Within PBEsol, Ba3 Ni1 O9 Ru2 (#164) (remark: not the ground state) is found to have a unit-cell parameter a of 5.621 Å and a c of 6.890 Å.